{"formula": "Ti5Li4O12 (001)", "sg": "No. 15", "xc": "r2SCAN meta-GGA", "surface formation energy [J/m²]": 0.84}
{"formula": "Fe7Co4Ga", "sg": "P-1", "case": "(1-20) surface", "xc": "r2SCAN meta-GGA", "surface formation energy [J/m²]": 2.39}
{"formula": "ErRh3Si2", "sg": "Imma", "case": "(101) surface, another cut", "xc": "r2SCAN meta-GGA", "surface formation energy [J/m²]": 1.92}
{"formula": "WScBaKO6 (111)", "sg": "No. 131", "xc": "r2SCAN meta-GGA", "surface formation energy [J/m²]": 1.25}